Calculated properties

Q: What does HSE06-D3(BJ)//r²SCAN+rVV10 give for the etch step (*Si)2(*SiH)SiF + HF(g) + H2O(g) → (*Si)(*SiH)SiF2 + *SiH + H2O(g) (HF breaking the Si-Si back bond, with H2O as the proton's relay; doped with P; P in place of a subsurface Si, two bonds from the site) on H-terminated Si(100)-(2×1) (one H per dimer atom) (1.18 nm² slab model) (remark: not checked against measurements; a better way to the gas may need less; for very heavy doping, and the dopant's effect is uncertain by about 0.1 eV)?
A: The E_des of the gaseous product is 0.35 eV.